At the DD-PBE0 on HSE06 geometries level, a Ge-for-Al substitution paired with a native O interstitial (Ge<sub>Al</sub>–O<sub>i</sub>) in α-Al<sub>2</sub>O<sub>3</sub> (space group R-3c) (charge 0, spin 1/2, about C1 symmetry, nucleus: O with 1 Ge at 1.84 Å, 1 O at 1.85 Å and 2 Al at 1.90 to 2.02 Å, part of the defect, 1.85 Å from the atom with the most spin) (remark: this charge is never the stable one) shows an isotropic hyperfine interaction with the oxygen-17 nucleus of -74.1 MHz, an anisotropic ¹⁷O hyperfine coupling constant b (A∥ = a + 2b) of -77.9 MHz, a ¹⁷O quadrupolar coupling constant C<sub>Q</sub> of 5.12 MHz and a Voronoi spin population of the atom of 0.431 electrons.
At the PBEsol + non-self-consistent spin-orbit coupling on rescaled r2SCAN geometries level, a free-standing 0.64 nm diameter [10-10] nanowire of Pd2Al3 (space group P-3m1) (15 atoms per repeat, as Al9Pd6) (remark: partly reconstructed from the ideal cut) shows a density of states at the Fermi level of 0.506 states/(eV atom).
At the r2SCAN+rVV10 level, Fe_6/MgO(100) (clean surface) (minimum-energy configuration found, non-reacted with the surface) (remark: this method missed its lab check) shows an E<sub>b</sub>/n relative to isolated adatoms (positive = attractive) of 1.21 eV, an energy required to detach a single atom from the cluster onto the bare surface as an isolated adatom of 1.72 eV, an excess energy per atom relative to the bulk metal of 1.97 eV, a binding energy per atom relative to free atoms (positive = bound) of 2.92 eV and an E<sub>frag</sub> (3 + 3 atoms, fragments adsorbed) of 4.04 eV.
According to r²SCAN, an O atom (bonded to 3 In and 1 Ga; 3.95 Å from the defect) at interstitial H (charge +1; as a hydroxyl; nearest metals In at 2.7 Å, In at 2.7 Å, In at 2.8 Å, In at 2.9 Å and In at 3.0 Å) in amorphous In-Ga oxide (In:Ga = 3:1) (remark: not checked against measurements; a learned potential made the glass; includes a lasting rearrangement of the glass; without the cell's charged background, about 0.2 eV higher per unit of positive charge; with the core hole its sign may differ) has an initial-state oxygen 1s core-electron binding energy minus its mean value in the film without defects of 0.27 eV and an initial-state O 1s core-level binding energy shift relative to the same atom in the defect-free structure of 0.31 eV.
At the r2SCAN+rVV10 on rescaled r2SCAN geometries level, Ar interstitial migration in cubic Mo<sub>3</sub>Si (space group Pm-3n) (remark: not checked against measurements; the small cell strains the interstitial, raising its energy) shows an E<sub>m</sub> (3D diffusion, without ZPE) of 0.36 eV and a 3D diffusion barrier with r2SCAN zero-point correction of 0.34 eV.
According to HSE06, a Bi-for-Si substitution (Bi<sub>Si</sub>) in orthorhombic N<sub>2</sub>OSi<sub>2</sub> (space group Cmc2<sub>1</sub>) (ground-state structure at each charge state q) (remark: a doubtful state; not checked against measurements) has a relaxation volume of the defect with charge -1, electron chemical potential at the VBM of 18.1 Å^3, a trace of the relaxation volume tensor for q = -1, E<sub>F</sub> at the CBM of 8.8 Å^3, a slope of defect formation energy vs. (001) biaxial tensile strain, charge state -1, Fermi level at VBM of -322 meV/% and a strain derivative of the defect formation energy under uniaxial tension along [100], charge state -1, Fermi level at the VBM of -201 meV/%.
At the G0W0@ωB97X-D3(BJ)//ωB97X-D3(BJ) level, gaseous WFCl5 (name: pentachlorofluorotungsten) (remark: not checked against measurements) shows a binding energy of occupied level 1, counted from the highest, with levels of like energy grouped of 11.3 eV, a binding energy of occupied level 2, counted from the highest, with levels of like energy grouped of 11.6 eV, a binding energy of occupied level 3, counted from the highest, with levels of like energy grouped of 12.0 eV, a binding energy of occupied level 4, counted from the highest, with levels of like energy grouped of 12.4 eV, a binding energy of occupied level 5, counted from the highest, with levels of like energy grouped of 13.0 eV and a binding energy of occupied level 6, counted from the highest, with levels of like energy grouped of 14.0 eV.
According to HSE06, an As vacancy near the interface of pseudomorphic In0.5Ga0.5P on GaAs(001) (4.9 Å into the GaAs from interface 1, at a site bonded to 4 Ga) (remark: one site in one model; one charge is only metastable; this method missed its lab check) has a vertical CTL from q = +2 to q = +1 with respect to the GaAs VBM of 0.41 eV, a reorganisation energy released in charge state +1 after vertical charge transition from +2 of 0.66 eV and a mass-weighted displacement ΔQ between charge states +2 and +1 of 10.7 amu^½ Å.
At the RPBE//r2SCAN+rVV10 level, the reaction O-H* + NbCl5 → O-NbCl4* + HCl (first ligand exchange) on hydroxylated m-HfO<sub>2</sub>(-111) with 2.3 terminal and 2.3 bridging OH per nm² (1.31 nm² surface cell) (remark: not checked against measurements; other bonds change too) shows a reaction energy from isolated reactants to adsorbed products (before desorption) of -0.27 eV.
According to r²SCAN, a single Ir impurity atom in low-density glassy SiO<sub>2</sub> (total cell charge -1, mean over cells of the lowest-energy site) (remark: this method missed its lab check; the glass is a bond-switching model) has a nearest-neighbour distance from Ir of 1.94 Å.
According to HSE06, an Os-for-Ga substitution (Os<sub>Ga</sub>) in monoclinic GaInO<sub>4</sub>Zn (space group P2/m) (Ga and Zn ordered in rows, charge 0, spin 3/2, about Cs symmetry, nucleus: Ga with 5 O at 1.92 to 2.00 Å, 3.19 Å from the atom with the most spin) has a ⁶⁹Ga nuclear quadrupole coupling eQV_zz/h of 14.3 MHz, a nuclear quadrupole coupling asymmetry η of 0.83, a Voronoi spin population of the atom of -0.002 electrons, a net s-electron spin within the atom's projector augmented-wave sphere of -0.003 electrons and a net p-electron spin within the atom's projector augmented-wave sphere of -0.001 electrons.
According to r2SCAN+rVV10, the reaction C5H5* → C5H4* + H* (ligand's decomposition on a metal; following CpH → C5H5* + H) on bare W(110) (1.13 nm² cell) has a zero-point vibrational energy correction to the barrier height of -0.19 eV and a ΔZPE of reaction of -0.13 eV.
According to transition-state theory on ωB97M-V//r2SCAN+rVV10, the reaction SH* → S* + H* (decomposition of an adsorbed fragment; the group's H moves to a surface As atom that is three or more bonds from its site, and its S atom bonds to a surface In atom that is two bonds from its site) at two bonded surface atoms (In-SH and As-H) on otherwise clean InAs(110) (1.57 nm² cell) (remark: r2SCAN+rVV10 missed its lab check on barriers) has a log₁₀ of the first-order rate constant for barrier crossing at 400 °C, in s⁻¹ of 2.5, a log₁₀ of the first-order rate constant for barrier crossing at 550 °C, in s⁻¹ of 4.1 and a log₁₀ of the first-order rate constant for barrier crossing at 700 °C, in s⁻¹ of 5.2.
At the r²SCAN level, an O-for-C substitution paired with a Sc-for-Si substitution (O<sub>C</sub>–Sc<sub>Si</sub>) in 4H-CSi (on a hexagonal C lattice site and a quasi-cubic Si lattice site, total spin moment 1 μB in the 0 charge state and 0 μB in the -1 charge state) (remark: such values missed their lab check) shows an emission bandwidth at 0 K for hole capture by a center of charge -1 of 0.44 eV.
According to RPBE on r2SCAN geometries, Nb interstitial in a-NbN (initial guess: largest voids, structure relaxed, mean across sites) (remark: the same calculation in r2SCAN missed its lab check; a learned potential made the glass; the glass settled further at some sites; other atoms move most in some hops; single hops understate the barrier to diffusion) has an E<sub>m</sub> of the easiest single hop of 1.93 eV.
According to harmonic transition-state theory on rev-vdW-DF2, the reaction Hf(N(CH3)2)Cp(NH)* + H* → HfCp(NH)* + HN(CH3)2* on Hf/N-terminated HfN(100) (remark: this method missed its lab check on barriers) has a log10 of the site-normalized backward rate constant in s⁻¹ at unit coverages, 300 °C of 8.1.
At the r2SCAN+rVV10 level, polar orthorhombic (Pca21) Hf<sub>0.5</sub>Zr<sub>0.5</sub>O<sub>2</sub> with Sr on 6.25% of the cation sites and compensating vacancies on 3.12% of the O sites ((111) film, equibiaxial strain -2%, one SQS realization (Hf<sub>15</sub>Zr<sub>15</sub>Sr<sub>2</sub>O<sub>62</sub>), lowest unconstrained path found for polarization switching in 32 f.u.) shows a volume per cation site at the transition state of 33.16 Å^3 and a theoretical E<sub>g</sub> (at the transition state) of 4.44 eV.
According to r2SCAN+rVV10, tetragonal P42/nmc HfO<sub>2</sub> with La and P substituting 3.12% and 3.12% of the cations, respectively (cell and ions relaxed to zero stress, single Hf<sub>30</sub>LaPO<sub>64</sub> SQS cell) (remark: the tetragonal cell is distorted, and is tetragonal only on average) has a cell volume normalized per cation site of 33.40 Å^3.
According to rev-vdW-DF2//r2SCAN+rVV10, a neutral Sn atom on Al's site in bare AlN(10-10) (surface cell area 1.23 nm²) (remark: r2SCAN+rVV10 missed its lab check; the reference's carrier lies at the surface, so it depends on that one's depth) has an E<sub>seg</sub> (layer 6 → top layer), negative if favorable of -2.76 eV, an E(layer 2) − E(layer 6) of -0.95 eV, a segregation energy, 6th atomic layer → 3rd atomic layer (negative = favourable) of -0.47 eV and an energy of the atom in the fourth layer relative to the sixth layer of -0.37 eV.
At the HSE06 on r2SCAN geometries level, an In atom (bonded to 6 O; 3.99 Å from the defect) at an O vacancy holding one H (charge -1; as H on metal; the missing O was bonded to 2 In, 1 Ga and 1 Zn; nearest metals Zn at 1.8 Å, Ga at 2.0 Å, In at 2.2 Å, In at 2.6 Å and In at 3.3 Å) in a-In–Ga–Zn–O with cation ratio In:Ga:Zn = 3:2:1 (remark: such values missed their lab check, which had only other elements; a learned potential made the glass; it may ionize in a larger cell; metals trap two of the electrons, and in HSE06 such forms are almost never as stable as charge +1; includes a lasting rearrangement of the glass) shows a ¹¹⁵In quadrupolar coupling constant C_Q of 134 MHz.
At the r2SCAN+rVV10 level, three-coordinated Si defect (2 × Si, 1 × O neighbors) near the interface of Si(001) with HfSiO<sub>4</sub> (0.7 Å into the Si from interface 1, the upper (001) face of Si against HfSiO4, total charge 0, reaction: among the atoms of Si• + HCl, a step that breaks O-Hf and O-H and forms Si-H and Si-Cl) (remark: one path at one site in one model; the start was held apart, and is no minimum; not checked against measurements) shows an energy difference between final and initial states, E<sub>f</sub> − E<sub>i</sub> of -0.84 eV.
At the transition-state theory on HSE06-D3(BJ)//r2SCAN+rVV10 level, the reaction CH(CH3)2* → H* + C3H6(g) (β-hydride elimination; the group's β H atom goes to a surface Ge atom that is two bonds from its site) at the two atoms of one dimer (Ge-CH(CH3)2 and Ge-H) on otherwise clean Ge(001)-2×1 (2.56 nm² cell) (remark: not checked against measurements; the products lie above the transition state) shows a log₁₀ of the first-order rate constant for barrier crossing at 300 °C, in s⁻¹ of -2.6, a log₁₀ of the first-order rate constant for barrier crossing at 400 °C, in s⁻¹ of -0.2 and a log₁₀ of the first-order rate constant for barrier crossing at 500 °C, in s⁻¹ of 1.6.
At the PBEsol level, the band of the umbrella of GeH3 bonded to Si (mixed with the umbrella of GeH3 bonded to Ge; one mode per cell) at the reacting site after the step Ge2H6(g) → GeH3* + GeH3* (at the two atoms of one dimer (bare Si and bare Ge)) on Si (001) (2×1 phase, H-capped elsewhere) (2.4 nm² supercell) (remark: the product may have lower forms) shows a vibrational frequency in the harmonic approximation of 741 cm^-1.
According to HSE06, Ti on Hf's site next to a vacancy of O in HfSiO4 (space group I41/amd) (in its lowest form at each charge) (remark: not checked against measurements) has a ΔE<sub>f</sub> (q = 0) at a hydrostatic volume change ΔV/V<sub>0</sub> = -1.5% of -228 meV, a ΔE<sub>f</sub> (q = 0) at a hydrostatic volume change ΔV/V<sub>0</sub> = +1.5% of 200 meV, a formation enthalpy change of the defect in charge state 0 with -2% equibiaxial strain in the (001) plane of -466 meV, a formation enthalpy change of the defect in charge state 0 with uniaxial loading along [100] to -1% strain, preferred orientation of -108 meV and a formation enthalpy change of the defect in charge state 0 with uniaxial loading along [100] to +1% strain, preferred orientation of 67 meV.